{"formula": "aqueous-phase scission of the Si-C linkage by H3PO4 in the Si(OH)2F-CH3 cluster representing a low-κ SiCOH dielectric", "case": "3 additional explicit water molecules, 1 M etchant, associative mechanism", "xc": "ωB97M-V/C-PCM//B3LYP-D4", "remark": "this method missed its lab check", "Gibbs energy of the reactant complex relative to the separated reactants (25 °C) [kJ/mol]": 12.4, "Gibbs energy of the first transition state relative to the separated reactants (Si-O forms, 25 °C) [kJ/mol]": 40.7, "Gibbs energy of the intermediate relative to the separated reactants (adduct, 25 °C) [kJ/mol]": 31.9, "Gibbs energy of the second transition state relative to the separated reactants (Si-C breaks and 2 H transfers, 25 °C) [kJ/mol]": 166.8, "Gibbs energy of the product complex relative to the separated reactants (25 °C) [kJ/mol]": -71.0}
{"formula": "reaction Si(OH)3-OH + H2O (Si–O cleavage, aq)", "case": "associative route in pure H₂O, 2 explicit waters in addition to the reactants", "xc": "LC-ωPBE-D3(BJ)/SMD//B3LYP-D4", "remark": "this method missed its lab check", "Gibbs energy of the reactant complex relative to the separated reactants (25 °C) [kJ/mol]": 17.5, "Gibbs energy of the intermediate relative to the separated reactants (adduct, 25 °C) [kJ/mol]": 96.7, "Gibbs energy of the product complex relative to the separated reactants (25 °C) [kJ/mol]": 15.4}
{"formula": "the aqueous cleavage of the Si-Si bond of SiH3-SiH3 (a cluster model of silicon) by F⁻", "case": "2 further explicit waters, etchant at 1 mol/L, associative path", "xc": "ωB97M-V/C-PCM//B3LYP-D4", "remark": "this method missed its lab check", "Gibbs energy of the reactant complex relative to the separated reactants (25 °C) [kJ/mol]": 32.1, "Gibbs energy of the first transition state relative to the separated reactants (Si-F forms, 25 °C) [kJ/mol]": 39.8, "Gibbs energy of the first intermediate relative to the separated reactants (adduct, 25 °C) [kJ/mol]": 34.9, "Gibbs energy of the second intermediate relative to the separated reactants (with the bond broken and a new group on the center, 25 °C) [kJ/mol]": 68.0, "Gibbs energy of the third intermediate relative to the separated reactants (with the bond broken and a new group on the center, 25 °C) [kJ/mol]": 56.8, "Gibbs energy of the fourth transition state relative to the separated reactants (H transfer, 25 °C) [kJ/mol]": 57.5}
{"formula": "aqueous oxidation of the Si-H bond of SiH3-H by peracetic acid with HF", "case": "one-step oxidation mechanism, with 3 additional explicit waters, etchant as a preformed complex at 1 M", "xc": "ωB97M-V/C-PCM//B3LYP-D4", "remark": "this method missed its lab check", "Gibbs energy of the reactant complex relative to the separated reactants (25 °C) [kJ/mol]": 25.3, "Gibbs energy of the transition state relative to the separated reactants (Si-O forms, H-O forms, Si-H breaks, O-O breaks and 4 H transfers, 25 °C) [kJ/mol]": 151.1, "Gibbs energy of the product complex relative to the separated reactants (25 °C) [kJ/mol]": -401.5}
{"formula": "edge-site SiH-H Si-H oxidation on a ten-atom H-terminated silicon cage (Si(100) cluster model) by H2O2 with HF, aqueous", "case": "one-step oxidation mechanism, with 3 additional explicit waters, etchant as a preformed complex at 1 M", "xc": "ωB97M-V/SMD//B3LYP-D4", "remark": "this method missed its lab check", "Gibbs energy of the reactant complex relative to the separated reactants (25 °C) [kJ/mol]": 25.7, "Gibbs energy of the transition state relative to the separated reactants (Si-O forms, H-O forms, Si-H breaks, O-O breaks and 4 H transfers, 25 °C) [kJ/mol]": 138.1, "Gibbs energy of the product complex relative to the separated reactants (25 °C) [kJ/mol]": -392.3}
{"formula": "aqueous-phase reaction of HF2⁻ with Ge(GeH3)(OH)2-GeH3 (Ge cluster model) that breaks the Ge-Ge bond", "case": "with 2 extra water molecules treated explicitly, 1 mol L⁻¹ etchant, direct pathway involving no adduct", "xc": "ωB97M-V/SMD//B3LYP-D4", "remark": "this method missed its lab check", "Gibbs energy of the reactant complex relative to the separated reactants (25 °C) [kJ/mol]": 18.4, "Gibbs energy of the first transition state relative to the separated reactants (Ge-F forms and Ge-Ge breaks, 25 °C) [kJ/mol]": 113.2, "Gibbs energy of the intermediate relative to the separated reactants (with the bond broken and a new group on the center, 25 °C) [kJ/mol]": 104.9, "Gibbs energy of the second transition state relative to the separated reactants (3 H transfers, 25 °C) [kJ/mol]": 124.8, "Gibbs energy of the product complex relative to the separated reactants (25 °C) [kJ/mol]": -10.4}
{"formula": "H3O⁺-assisted hydrolysis of ScCl2(H2O)–OSc(OH)2(H2O) (a cluster mimicking Sc2O3) at the Sc–O bond in water", "case": "3 more waters included explicitly, 1 mol dm⁻³ etchant, proceeds by hydrolysis", "xc": "r2SCAN-D4/SMD//B3LYP-D4", "remark": "this method missed its lab check; includes the metal's uptake of water; the metal may hold too few waters; forms with a further bridge, which can be much lower, were left out", "Gibbs energy of the reactant complex relative to the separated reactants (25 °C) [kJ/mol]": -129.5, "Gibbs energy of the transition state relative to the separated reactants (Sc-O breaks, 25 °C) [kJ/mol]": -79.9, "Gibbs energy of the product complex relative to the separated reactants (25 °C) [kJ/mol]": -95.4}
{"formula": "Si–C scission (cluster: Si(CH3)(OH)2-CH3, model for: low-k OSG, etchant: aq. OH⁻)", "case": "3 additional explicit water molecules, 1 M etchant, associative mechanism", "xc": "ωB97M-V/C-PCM//B3LYP-D4", "remark": "this method missed its lab check", "Gibbs energy of the reactant complex relative to the separated reactants (25 °C) [kJ/mol]": -3.9, "Gibbs energy of the first transition state relative to the separated reactants (Si-O forms, 25 °C) [kJ/mol]": 64.4, "Gibbs energy of the intermediate relative to the separated reactants (adduct, 25 °C) [kJ/mol]": 52.1, "Gibbs energy of the second transition state relative to the separated reactants (Si-C breaks and H transfer, 25 °C) [kJ/mol]": 124.1, "Gibbs energy of the product complex relative to the separated reactants (25 °C) [kJ/mol]": -94.1}
{"formula": "aqueous germanium–germanium bond oxidation in the GeH(GeH3)2–GeH3 cluster model of Ge with ClO⁻ as the oxidant", "case": "concerted oxidation with 3 additional explicit waters, etchant concentration 1 mol L⁻¹", "xc": "r2SCAN-D4/SMD//B3LYP-D4", "remark": "this method missed its lab check", "Gibbs energy of the reactant complex relative to the separated reactants (25 °C) [kJ/mol]": 25.7, "Gibbs energy of the transition state relative to the separated reactants (2 Ge-O bonds form, Ge-Ge breaks and O-Cl breaks, 25 °C) [kJ/mol]": 86.9, "Gibbs energy of the product complex relative to the separated reactants (25 °C) [kJ/mol]": -284.2}
{"formula": "aqueous cleavage of the Si-O bond of Si(OH)3-OB(OH)3⁻ (a cluster model of borosilicate glass) by HF with HCl", "case": "extra explicit H2O: 3, etchant: 1 mol/L, preassociated, mechanism: associative", "xc": "ωB97M-V/C-PCM//B3LYP-D4", "remark": "this method missed its lab check", "Gibbs energy of the reactant complex relative to the separated reactants (25 °C) [kJ/mol]": -50.7, "Gibbs energy of the first transition state relative to the separated reactants (Si-F forms, 25 °C) [kJ/mol]": -12.5, "Gibbs energy of the first intermediate relative to the separated reactants (adduct, 25 °C) [kJ/mol]": -23.6, "Gibbs energy of the second intermediate relative to the separated reactants (adduct, 25 °C) [kJ/mol]": -41.8, "Gibbs energy of the third transition state relative to the separated reactants (H transfer, 25 °C) [kJ/mol]": -16.1, "Gibbs energy of the third intermediate relative to the separated reactants (adduct, 25 °C) [kJ/mol]": -31.4}
{"formula": "aqueous Si–H bond cleavage in SiF3-H by H2O with the assistance of NH3", "case": "3 additional explicit water molecules, 1 M etchant, associative mechanism", "xc": "r2SCAN-D4/SMD//B3LYP-D4", "remark": "this method missed its lab check", "Gibbs energy of the reactant complex relative to the separated reactants (25 °C) [kJ/mol]": 31.2, "Gibbs energy of the first intermediate relative to the separated reactants (adduct, 25 °C) [kJ/mol]": -46.6, "Gibbs energy of the second transition state relative to the separated reactants (Si-O forms, 25 °C) [kJ/mol]": -9.2, "Gibbs energy of the second intermediate relative to the separated reactants (adduct, 25 °C) [kJ/mol]": -13.1, "Gibbs energy of the third transition state relative to the separated reactants (Si-H breaks and 3 H transfers, 25 °C) [kJ/mol]": 23.9, "Gibbs energy of the product complex relative to the separated reactants (25 °C) [kJ/mol]": -132.8}
{"formula": "HF-aided aqueous reaction of water with the SiO2 model cluster Si(OH)2F-OSi(OH)3 that breaks the Si–O bond", "case": "3 additional explicit water molecules, 1 M etchant, associative mechanism", "xc": "r2SCAN-D4/SMD//B3LYP-D4", "remark": "this method missed its lab check", "Gibbs energy of the reactant complex relative to the separated reactants (25 °C) [kJ/mol]": -0.4, "Gibbs energy of the first transition state relative to the separated reactants (Si-O forms and H transfer, 25 °C) [kJ/mol]": 46.1, "Gibbs energy of the first intermediate relative to the separated reactants (adduct, 25 °C) [kJ/mol]": 34.3, "Gibbs energy of the second transition state relative to the separated reactants (H transfer, 25 °C) [kJ/mol]": 46.1, "Gibbs energy of the second intermediate relative to the separated reactants (adduct, 25 °C) [kJ/mol]": 44.6, "Gibbs energy of the third transition state relative to the separated reactants (Si-O breaks, 25 °C) [kJ/mol]": 48.6}
{"formula": "cleavage of the Si–O bond of Si(OH)F2-OH by H3PO4 in the presence of H3O⁺ in water", "case": "extra explicit H2O: 3, etchant: 1 mol/L, preassociated, mechanism: associative", "xc": "PBE0-D3(BJ)/SMD//B3LYP-D4", "remark": "this method missed its lab check", "Gibbs energy of the reactant complex relative to the separated reactants (25 °C) [kJ/mol]": 24.2, "Gibbs energy of the first transition state relative to the separated reactants (Si-O forms, 25 °C) [kJ/mol]": 46.5, "Gibbs energy of the first intermediate relative to the separated reactants (adduct, 25 °C) [kJ/mol]": 22.7, "Gibbs energy of the second transition state relative to the separated reactants (H transfer, 25 °C) [kJ/mol]": 40.8, "Gibbs energy of the second intermediate relative to the separated reactants (adduct, 25 °C) [kJ/mol]": 37.0, "Gibbs energy of the third transition state relative to the separated reactants (Si-O breaks, 25 °C) [kJ/mol]": 44.9}
{"formula": "H3O⁺-assisted hydrolysis of GaCl2(H2O)–OGa(OH)2(H2O) (a cluster mimicking Ga2O3) at the Ga–O bond in water", "case": "3 more waters included explicitly, 1 mol dm⁻³ etchant, proceeds by hydrolysis", "xc": "ωB97M-V/C-PCM//B3LYP-D4", "remark": "this method missed its lab check; includes the metal's uptake of water; the metal may hold too few waters; forms with a further bridge, which can be much lower, were left out", "Gibbs energy of the reactant complex relative to the separated reactants (25 °C) [kJ/mol]": -24.5, "Gibbs energy of the transition state relative to the separated reactants (Ga-O breaks, 25 °C) [kJ/mol]": -3.6, "Gibbs energy of the product complex relative to the separated reactants (25 °C) [kJ/mol]": -4.8}
{"formula": "aqueous cleavage of the Si-O bond of Si(OH)2F-OH by two HF", "case": "extra explicit H2O: 3, etchant: 1 mol/L, preassociated, mechanism: associative", "xc": "PBE0-D3(BJ)/SMD//B3LYP-D4", "remark": "this method missed its lab check", "Gibbs energy of the reactant complex relative to the separated reactants (25 °C) [kJ/mol]": 14.5, "Gibbs energy of the first transition state relative to the separated reactants (Si-F forms and 4 H transfers, 25 °C) [kJ/mol]": 46.5, "Gibbs energy of the intermediate relative to the separated reactants (adduct, 25 °C) [kJ/mol]": 17.4, "Gibbs energy of the second transition state relative to the separated reactants (Si-O breaks, 25 °C) [kJ/mol]": 30.3, "Gibbs energy of the product complex relative to the separated reactants (25 °C) [kJ/mol]": -5.5}
{"formula": "wet-etch cleavage of the Si-C bond of Si(OH)3-CH2F by F⁻ in water (cluster stand-in for an as-deposited or plasma-exposed low-k film)", "case": "3 additional explicit water molecules, 1 M etchant, associative mechanism", "xc": "r2SCAN-D4/SMD//B3LYP-D4", "remark": "this method missed its lab check", "Gibbs energy of the reactant complex relative to the separated reactants (25 °C) [kJ/mol]": -0.5, "Gibbs energy of the first transition state relative to the separated reactants (Si-F forms, 25 °C) [kJ/mol]": 26.1, "Gibbs energy of the intermediate relative to the separated reactants (adduct, 25 °C) [kJ/mol]": 17.3, "Gibbs energy of the second transition state relative to the separated reactants (Si-C breaks and H transfer, 25 °C) [kJ/mol]": 121.1, "Gibbs energy of the product complex relative to the separated reactants (25 °C) [kJ/mol]": -88.6}
{"formula": "B-O bond of B(OH)F-OSi(OH)3 (model cluster of borosilicate glass) cleaved in water by HF with added HCl", "case": "extra explicit H2O: 3, etchant: 1 mol/L, preassociated, mechanism: associative", "xc": "PBE0-D3(BJ)/SMD//B3LYP-D4", "remark": "this method missed its lab check", "Gibbs energy of the reactant complex relative to the separated reactants (25 °C) [kJ/mol]": 9.8, "Gibbs energy of the first transition state relative to the separated reactants (B-F forms and H transfer, 25 °C) [kJ/mol]": 31.6, "Gibbs energy of the first intermediate relative to the separated reactants (adduct, 25 °C) [kJ/mol]": -2.8, "Gibbs energy of the second intermediate relative to the separated reactants (adduct, 25 °C) [kJ/mol]": -5.4, "Gibbs energy of the product complex relative to the separated reactants (25 °C) [kJ/mol]": -4.3}
{"formula": "splitting of Si(GeH3)2(OH)-GeH3 (model cluster for SiGe) at its Si–Ge bond by the HF2⁻ anion together with the NH4⁺ cation in aqueous medium", "case": "extra explicit H2O: 3, etchant: 1 mol/L, preassociated, mechanism: associative", "xc": "ωB97M-V/C-PCM//B3LYP-D4", "remark": "this method missed its lab check", "Gibbs energy of the reactant complex relative to the separated reactants (25 °C) [kJ/mol]": 24.9, "Gibbs energy of the first transition state relative to the separated reactants (Si-F forms, 25 °C) [kJ/mol]": 59.1, "Gibbs energy of the first intermediate relative to the separated reactants (adduct, 25 °C) [kJ/mol]": 48.3, "Gibbs energy of the second intermediate relative to the separated reactants (with the bond broken and a new group on the center, 25 °C) [kJ/mol]": 59.1, "Gibbs energy of the third transition state relative to the separated reactants (2 H transfers, 25 °C) [kJ/mol]": 55.5, "Gibbs energy of the product complex relative to the separated reactants (25 °C) [kJ/mol]": -54.0}
{"formula": "cleavage of the Cd–Se bond by HBr in water for the Cd(OH)(H2O)2-SeH cluster model of CdSe", "case": "with 3 extra waters treated explicitly, 1 mol L⁻¹ preassembled etchant, metal first coordinates the incoming group", "xc": "ωB97M-V/C-PCM//B3LYP-D4", "remark": "this method missed its lab check; includes the metal's uptake of water; the metal may hold too few waters", "Gibbs energy of the reactant complex relative to the separated reactants (25 °C) [kJ/mol]": -91.4, "Gibbs energy of the first transition state relative to the separated reactants (Cd-Br forms, 25 °C) [kJ/mol]": -89.8, "Gibbs energy of the intermediate relative to the separated reactants (with the bond whole and a new group other than water on the metal, 25 °C) [kJ/mol]": -105.2, "Gibbs energy of the second transition state relative to the separated reactants (Cd-Se breaks, 25 °C) [kJ/mol]": -54.1, "Gibbs energy of the product complex relative to the separated reactants (25 °C) [kJ/mol]": -62.6}
{"formula": "the aqueous cleavage of the Si-Ge bond of SiH(GeH3)(OH)-GeH3 (a cluster model of SiGe) by acid hydrolysis with H3O⁺", "case": "3 further explicit waters, etchant at 1 mol/L, direct path with no adduct", "xc": "r2SCAN-D4/SMD//B3LYP-D4", "remark": "this method missed its lab check; probably too high, as the hydronium must stay beside the bond", "Gibbs energy of the reactant complex relative to the separated reactants (25 °C) [kJ/mol]": 25.8, "Gibbs energy of the first transition state relative to the separated reactants (Si-O forms, Si-Ge breaks and H transfer, 25 °C) [kJ/mol]": 132.7, "Gibbs energy of the intermediate relative to the separated reactants (with the bond broken and a new group on the center, 25 °C) [kJ/mol]": 109.2, "Gibbs energy of the product complex relative to the separated reactants (25 °C) [kJ/mol]": -36.2}
{"formula": "the aqueous cleavage of the Si-N bond of SiF3-N(SiH3)2 (a cluster model of silicon nitride) by OH⁻", "case": "2 further explicit waters, etchant at 1 mol/L, associative path", "xc": "LC-ωPBE-D3(BJ)/SMD//B3LYP-D4", "remark": "this method missed its lab check", "Gibbs energy of the reactant complex relative to the separated reactants (25 °C) [kJ/mol]": 37.3, "Gibbs energy of the intermediate relative to the separated reactants (adduct, 25 °C) [kJ/mol]": -86.3, "Gibbs energy of the second transition state relative to the separated reactants (Si-N breaks and 2 H transfers, 25 °C) [kJ/mol]": -11.3, "Gibbs energy of the product complex relative to the separated reactants (25 °C) [kJ/mol]": -103.2}
{"formula": "aqueous-phase reaction of HF2⁻ with GeH2(GeH3)-GeH3 (Ge cluster model) that breaks the Ge-Ge bond", "case": "with 4 extra water molecules treated explicitly, 1 mol L⁻¹ etchant, direct pathway involving no adduct", "xc": "ωB97M-V/C-PCM//B3LYP-D4", "remark": "this method missed its lab check", "Gibbs energy of the reactant complex relative to the separated reactants (25 °C) [kJ/mol]": 42.7, "Gibbs energy of the intermediate relative to the separated reactants (with the bond broken and a new group on the center, 25 °C) [kJ/mol]": 141.3}
{"formula": "Ti(OH)3-NHTi(OH)3 + H3PO4 reaction in water (Ti–N cleavage, cluster model of an oxidized Ti nitride surface)", "case": "with 3 extra explicit water molecules and 1 M etchant, route where the new group first attaches to the metal", "xc": "PBE0-D3(BJ)/SMD//B3LYP-D4", "remark": "this method missed its lab check; includes the metal's uptake of water; the metal may hold too few waters; forms with a further bridge, which can be much lower, were left out", "Gibbs energy of the reactant complex relative to the separated reactants (25 °C) [kJ/mol]": -44.9, "Gibbs energy of the first transition state relative to the separated reactants (Ti-O forms, 25 °C) [kJ/mol]": -19.4, "Gibbs energy of the intermediate relative to the separated reactants (with the bond whole and a new group other than water on the metal, 25 °C) [kJ/mol]": -66.2, "Gibbs energy of the product complex relative to the separated reactants (25 °C) [kJ/mol]": -117.6}
{"formula": "silicon–carbon bond cleavage by H3PO4 under aqueous conditions for SiC or SiCO modeled as the cluster SiF3-CH2SiH3", "case": "3 additional explicit water molecules, 1 M etchant, associative mechanism", "xc": "r2SCAN-D4/SMD//B3LYP-D4", "remark": "this method missed its lab check", "Gibbs energy of the reactant complex relative to the separated reactants (25 °C) [kJ/mol]": 29.3, "Gibbs energy of the first transition state relative to the separated reactants (2 Si-O bonds form, 25 °C) [kJ/mol]": 77.3, "Gibbs energy of the intermediate relative to the separated reactants (adduct, 25 °C) [kJ/mol]": 53.8, "Gibbs energy of the second transition state relative to the separated reactants (Si-C breaks and H transfer, 25 °C) [kJ/mol]": 133.7, "Gibbs energy of the product complex relative to the separated reactants (25 °C) [kJ/mol]": -64.2}
{"formula": "Si–Ge bond oxidation reaction between SiH(GeH3)(OH)-GeH3 (cluster representation of SiGe) and the aqueous H2O2/HF system", "case": "microsolvated by 3 additional waters, 1 M etchant with its components preassociated, oxidation via a stepwise route", "xc": "PBE0-D3(BJ)/SMD//B3LYP-D4", "remark": "this method missed its lab check", "Gibbs energy of the reactant complex relative to the separated reactants (25 °C) [kJ/mol]": 12.5, "Gibbs energy of the first transition state relative to the separated reactants (Si-O forms and 5 H transfers, 25 °C) [kJ/mol]": 62.9, "Gibbs energy of the intermediate relative to the separated reactants (adduct, 25 °C) [kJ/mol]": 47.7, "Gibbs energy of the second transition state relative to the separated reactants (Ge-O forms, Si-Ge breaks, O-O breaks and 3 H transfers, 25 °C) [kJ/mol]": 77.5, "Gibbs energy of the product complex relative to the separated reactants (25 °C) [kJ/mol]": -433.8}
{"formula": "cleavage of the Si–O bond of Si(OH)3-OH by F⁻ in water", "case": "6 additional explicit water molecules, 1 M etchant, associative mechanism", "xc": "ωB97M-V/SMD//B3LYP-D4", "remark": "this method missed its lab check", "Gibbs energy of the reactant complex relative to the separated reactants (25 °C) [kJ/mol]": 5.6, "Gibbs energy of the first transition state relative to the separated reactants (Si-F forms, 25 °C) [kJ/mol]": 31.3, "Gibbs energy of the intermediate relative to the separated reactants (adduct, 25 °C) [kJ/mol]": 20.5, "Gibbs energy of the second transition state relative to the separated reactants (Si-O breaks and 2 H transfers, 25 °C) [kJ/mol]": 65.5, "Gibbs energy of the product complex relative to the separated reactants (25 °C) [kJ/mol]": 12.5}
{"formula": "water attack facilitated by NH3(aq) on the SiN_x model cluster Si(NH2)2(OH)-N(SiH3)2 with rupture of the Si–N bond", "case": "3 additional explicit water molecules, 1 M etchant, associative mechanism", "xc": "ωB97M-V/SMD//B3LYP-D4", "remark": "this method missed its lab check", "Gibbs energy of the reactant complex relative to the separated reactants (25 °C) [kJ/mol]": 24.4, "Gibbs energy of the first transition state relative to the separated reactants (Si-O forms and 2 H transfers, 25 °C) [kJ/mol]": 63.4, "Gibbs energy of the intermediate relative to the separated reactants (adduct, 25 °C) [kJ/mol]": 10.6, "Gibbs energy of the second transition state relative to the separated reactants (Si-N breaks, 25 °C) [kJ/mol]": 75.8, "Gibbs energy of the product complex relative to the separated reactants (25 °C) [kJ/mol]": -17.1}
{"formula": "the aqueous cleavage of the Hf-O bond of Hf(OH)3-OAl(OH)2(H2O) (a cluster model of doped or mixed HfO2) by HCl", "case": "3 further explicit waters, etchant at 1 mol/L, its parts already together, direct path with no adduct", "xc": "ωB97M-V/C-PCM//B3LYP-D4", "remark": "this method missed its lab check; includes the metal's uptake of water; the metal may hold too few waters; forms with a further bridge, which can be much lower, were left out", "Gibbs energy of the reactant complex relative to the separated reactants (25 °C) [kJ/mol]": -130.8, "Gibbs energy of the transition state relative to the separated reactants (Hf-Cl forms and Hf-O breaks, 25 °C) [kJ/mol]": -92.7, "Gibbs energy of the product complex relative to the separated reactants (25 °C) [kJ/mol]": -131.4}
{"formula": "Si–N bond cleavage in Si(CH3)3-NHSiH3 (SiCN cluster model) by two HF molecules in aqueous solution", "case": "extra explicit H2O: 3, etchant: 1 mol/L, preassociated, mechanism: associative", "xc": "LC-ωPBE-D3(BJ)/SMD//B3LYP-D4", "remark": "this method missed its lab check", "Gibbs energy of the reactant complex relative to the separated reactants (25 °C) [kJ/mol]": 10.6, "Gibbs energy of the first transition state relative to the separated reactants (Si-F forms and H transfer, 25 °C) [kJ/mol]": 34.8, "Gibbs energy of the intermediate relative to the separated reactants (adduct, 25 °C) [kJ/mol]": 17.3, "Gibbs energy of the product complex relative to the separated reactants (25 °C) [kJ/mol]": -31.0}
{"formula": "cleavage of the Ge–Se bond by HBr in water for the GeH2(OH)-SeGeH3 cluster model of GeSe", "case": "reactants plus 3 explicit H2O, preformed etchant complex conc. 1 M, direct non-adduct route", "xc": "LC-ωPBE-D3(BJ)/SMD//B3LYP-D4", "remark": "this method missed its lab check", "Gibbs energy of the reactant complex relative to the separated reactants (25 °C) [kJ/mol]": 8.9, "Gibbs energy of the product complex relative to the separated reactants (25 °C) [kJ/mol]": 39.8}
{"formula": "the aqueous cleavage of the Si-Si bond of SiF3-SiH2OH (a cluster model of silicon) by HF", "case": "3 further explicit waters, etchant at 1 mol/L, associative path", "xc": "PBE0-D3(BJ)/SMD//B3LYP-D4", "remark": "this method missed its lab check", "Gibbs energy of the reactant complex relative to the separated reactants (25 °C) [kJ/mol]": 18.1, "Gibbs energy of the first transition state relative to the separated reactants (Si-F forms, Si-O forms and H transfer, 25 °C) [kJ/mol]": 58.7, "Gibbs energy of the intermediate relative to the separated reactants (adduct, 25 °C) [kJ/mol]": 38.1, "Gibbs energy of the second transition state relative to the separated reactants (Si-Si breaks and 3 H transfers, 25 °C) [kJ/mol]": 98.7, "Gibbs energy of the product complex relative to the separated reactants (25 °C) [kJ/mol]": -104.8}
{"formula": "Si–C scission (cluster: Si(OSiH3)2(OH)-CH3, model for: low-k OSG, etchant: aq. NH2O⁻)", "case": "3 additional explicit water molecules, 1 M etchant, associative mechanism", "xc": "PBE0-D3(BJ)/SMD//B3LYP-D4", "remark": "this method missed its lab check", "Gibbs energy of the reactant complex relative to the separated reactants (25 °C) [kJ/mol]": -17.9, "Gibbs energy of the first transition state relative to the separated reactants (2 Si-O bonds form and H transfer, 25 °C) [kJ/mol]": 117.0, "Gibbs energy of the intermediate relative to the separated reactants (adduct, 25 °C) [kJ/mol]": 78.0, "Gibbs energy of the second transition state relative to the separated reactants (Si-C breaks and H transfer, 25 °C) [kJ/mol]": 133.9, "Gibbs energy of the product complex relative to the separated reactants (25 °C) [kJ/mol]": -84.1}